DFT results

the reaction Ir(C2H4)2(Cp)* → Ir(C2H4)2* + (Cp)* on Ir(211) precovered with 5.5 H per nm², 1.82 nm² cell by optB88-vdW//rev-vdW-DF2 (remark: the same calculation in rev-vdW-DF2 missed its lab check on clean surfaces' barriers; the barrier may be far too high, as the path may not begin at the reactant's lowest pose; the clean surface was searched harder than the layer) -> change in transition-state energy from the clean surface, with both energies relative to the gas 3.14 eV
reaction Rh(EtCp)(cod)* → Rh(cyclo[CH2CH2CHCHCH2CHCHCH])(EtCp)* + H* on Rh(111) precovered with 10.2 H per nm², 1.57 nm² cell, cod: 1,5-cyclooctadiene by RPBE//rev-vdW-DF2 -> change in transition-state energy from the clean surface, with both energies relative to the gas 0.12 eV
dissociation SiH4* → SiH3* + H* on the mixed Ni/Si-terminated NiSi(111) surface precovered with 1.9 dmap per nm², 1.54 nm² cell, dmap: 1-dimethylamino-2-propoxide by RPBE//rev-vdW-DF2 (remark: the layer has a lower arrangement that the search missed; it binds differently on the clean surface; the clean surface's cell may differ in width; the clean surface's value is doubtful) -> change in transition-state energy from the clean surface, with both energies relative to the gas 0.40 eV
reaction Ru(hfac)2(CO)2* → Ru(hfac)(CO)2* + hfac* on Ru(0001) precovered with 23.9 B per nm², 1.59 nm² cell, hfac: hexafluoroacetylacetonate by r2SCAN+rVV10//rev-vdW-DF2 (remark: the same calculation in rev-vdW-DF2 missed its lab check on clean surfaces' barriers; the surface itself rearranges; the search may have missed a lower arrangement of the layer; the clean surface was searched harder than the layer; only an estimate, as no saddle converged; the clean surface's value is doubtful; it binds differently on the clean surface) -> change in transition-state energy from the clean surface, with both energies relative to the gas 2.90 eV
reaction chd* → cyclo[CH2CHCHCHCHCH]* + H* on Mo(110) precovered with 1.1 PhMe per nm², 1.75 nm² cell, chd: 1,3-cyclohexadiene by r2SCAN+rVV10//rev-vdW-DF2 (remark: the same calculation in rev-vdW-DF2 missed its lab check on clean surfaces' barriers; the clean surface's cell may differ in width) -> change in transition-state energy from the clean surface, with both energies relative to the gas 0.25 eV
formation of Al(CH3)2* and H* from AlH(CH3)2* on the Al/Sc-terminated Al3Sc(111) slab with CH3 preadsorbed at a surface density of 8.6 nm⁻², cell cross-section 1.16 nm^2 by RPBE//rev-vdW-DF2 (remark: it binds differently on the clean surface) -> change in transition-state energy from the clean surface, with both energies relative to the gas 2.38 eV
reaction SiI* + H* → HI* + Si* on Si-terminated TaSi2(10-12) precovered with 7.9 Si per nm², cell cross-section 1.53 nm^2 by RPBE//rev-vdW-DF2 (remark: the clean surface's value is doubtful) -> change in transition-state energy from the clean surface, with both energies relative to the gas 0.15 eV
the reaction MoBr4* → MoBr3* + Br* on Si-terminated tetragonal MoSi2(112) precovered with 16.9 Si per nm², 1.24 nm² cell by rev-vdW-DF2 (remark: this method missed its lab check on clean surfaces' barriers; the layer has a lower arrangement that the search missed; the saddle has no imaginary mode on a rigid slab; the surface itself rearranges; counts from the reactant's rearranged layer; the clean surface's value is doubtful) -> change in transition-state energy from the clean surface, with both energies relative to the gas 0.02 eV
SiH3N(CH3)2* → N(CH3)2* + SiH3* on Co-precovered, Si-terminated CoSi2(111) (5.4 Co/nm²), cell cross-section 1.12 nm^2 by rev-vdW-DF2 (remark: this method missed its lab check on clean surfaces' barriers; it binds differently on the clean surface; the clean surface's value is doubtful) -> change in transition-state energy from the clean surface, with both energies relative to the gas -1.28 eV
reaction Al(N(CH3)2)3* → Al(N(CH3)2)2* + N(CH3)2* on Al-terminated RuAl(100) precovered with 2.5 (Cp) per nm², cell cross-section 1.61 nm^2 by RPBE//rev-vdW-DF2 (remark: it binds differently on the clean surface; the top lies below the separated reactants or products) -> change in transition-state energy from the clean surface, with both energies relative to the gas 2.73 eV